{"compound": "monoclinic TiGeSiO6", "space_group": "P2", "system": "(001) plane strained biaxially by -2%", "method": "r2SCAN meta-GGA", "remark": "doubtful", "electron effective mass m* [mₑ]": 3.16}
{"compound": "monoclinic In2AlGaSe6", "space_group": "Cm", "method": "GGA-PBE", "electron effective mass m* [mₑ]": 0.15}